{"compound": "Tl₂VF₄", "space_group": "I4/mmm", "system": "+2.4% equibiaxial strain in (001)", "method": "PET-OMat-S (machine-learned potential)", "average volume per atom [Å³ per atom]": 19}